DFT results

When a C atom (in C8H10O2Ru; bonded to 3 C and Ru; one of 2 alike) of reacted tricarbonyl(2,3-dimethylbutadiene)ruthenium (split into C8H10O2Ru (on Mo and O) and CO (on Mo)) on Mo(110), with half a layer of O in threefold hollows (2×1) (coverage 0.89 per nm²) is calculated with r2SCAN+rVV10 (remark: other products may be lower), the smallest bonded C–C distance is 1.41 Å, the length of the longest carbon–carbon bond is 1.50 Å, the bond distance R(C–Ru) is 2.24 Å and the z coordinate relative to the highest non-hydrogen atom of the slab without adsorbate is 3.1 Å.
We ran r2SCAN+rVV10 on a C atom (bonded to 3 C and La; one of 3 alike) of intact adsorbed La(iPrCp)3 on (101)-oriented α-cristobalite SiO₂ with a single-silanol surface concentration of 4.9 × 10¹⁴ cm⁻² (at a coverage of 0.61/nm²) and found that its smallest bonded C–C distance is 1.42 Å, its length of the longest carbon–carbon bond is 1.51 Å, its bond distance R(C–La) is 2.84 Å and its z coordinate relative to the highest non-hydrogen atom of the slab without adsorbate is 3.6 Å.